Simulation summary

formula	symmetry	system	method	remark	a_iso(¹⁷O) [MHz]	anisotropic ¹⁷O hyperfine coupling constant b (A∥ = a + 2b) [MHz]	¹⁷O quadrupolar coupling constant CQ [MHz]	net unpaired spin inside the atomic Voronoi polyhedron [electrons]
cubic Y2O3	Ia-3	Ge on Y's site next to Ge on Y's site, charge +1, spin 1/2, on the Y site with 6 O at a mean 2.28 Å and the Y site with 6 O at a mean 2.28 Å, about C1 symmetry, nucleus: O with 1 Ge at 1.82 Å and 2 Y at 2.26 to 2.32 Å, 1.82 Å from the atom with the most spin	DD-PBE0 on HSE06 geometries	this charge is never the stable one	-48.1	-15.3	-5.43	0.092